DFT results

trigonal SnGeSi (P3m1, No. 156), (11-20) surface plane, 8.3 Å film, hydrogen-capped / PBEsol / EA: 3.51 eV
monoclinic TiNbAl6 (C2/m, No. 12), Zn on the Al site (Zn_Al) (next to 8 Al, 1 Nb and 3 Ti), 1 in 18 / PBEsol / substitutional energy: 0.43 eV
RbF (Fm-3m), (001) surface, 13.7 Å film / LDA / EA: 0.91 eV
orthorhombic HfZrTi2O8 (Imm2, No. 44) / LAK (remark: doubtful: it includes the strain energy of another functional's geometry) / E_f: -3.60 eV/atom
monoclinic GeSi2N4 (P21/m, No. 11), neutral missing N atom (v_N) (site 1 of 4), 28-atom cell / HSE06 (remark: doubtful) / total magnetic moment per cell: 0.000 Bohr magnetons / largest on-site spin moment: 0.000 Bohr magnetons
tetragonal InGaSe2 (P4/mmm, No. 123), (1 1 0) surface plane, 5.8 Å film / vdW-DF-C09 (remark: doubtful: it includes the strain energy of another functional's geometry) / specific surface energy: 0.40 J/m^2
hexagonal WMoSe4 (P-6m2, No. 187), Sb on the Se site (Sb_Se) (next to 3 W), 25% Sb / rev-vdW-DF2 / a: 3.273 Å / cell parameter along the c axis: 13.74 Å / avg. dopant–NN distance (3 neighbors): 2.875 Å / per-atom volume change ΔV/V0: 3.391 %
tetragonal AuTl2 (I4/mcm, No. 140), (1 0 1) surface plane, 9.1 Å film / SevenNet-0 (machine-learned potential) / specific surface energy: 0.19 J/m^2
orthorhombic Ni5Au7AgIn3 (Amm2, No. 38), Ga on the In site (Ga_In) (next to 10 Au and 2 Ni), 1 in 6 / PBEsol / near-Fermi-level density of states (DOS, window half-width ≈ 0.4 eV): 0.622 states/eV per atom
L12 Fe3Pd, (1 1 1) surface plane, 4.3 Å film / r2SCAN / near-Fermi-level density of states (DOS, window half-width ≈ 0.2 eV): 0.973 states/eV per atom / spin polarisation in the vicinity of the Fermi level: -71.19 % / largest on-site spin moment: 3.167 Bohr magnetons
rhombohedral Ta2BP (R-3m, No. 166), (11-20) surface plane, 8.3 Å film / SevenNet-0 (machine-learned potential) / specific surface energy: 2.40 J/m^2
Ti3NbAl2C2 (P3m1), Cl substituting for C (next to 6 Ti), 1 in 8 / PBE / a: 3.095 Å / cell parameter along the c axis: 13.85 Å / avg. dopant–NN distance (6 neighbors): 2.295 Å / per-atom volume change ΔV/V0: 1.672 %
tetragonal LiBGeO4 (I-4, No. 82), (1 0 0) surface plane, 9.0 Å film / r2SCAN / ionisation energy: 7.48 eV
tetragonal In5P3As2 (I-4m2, No. 119), (1 0 0) surface plane, 8.4 Å film / PBEsol / specific surface energy: 0.61 J/m^2
tetragonal Ga2AlN3 (I-4m2, No. 119), Mg on the Al site (Mg_Al), 1 in 5 / LDA (remark: doubtful) / total magnetic moment per cell: 0.000 Bohr magnetons / largest on-site spin moment: 0.000 Bohr magnetons
monoclinic InGaAlP3 (Cm, No. 8), (0 1 0) surface plane, 7.9 Å film / HSE06@PBE / ionisation energy: 5.92 eV